[r²SCAN] (30-31) hexagonal Pt3Ni2Sr surface (space group P6/mmm, #191): surface energy = 1.7 J m-2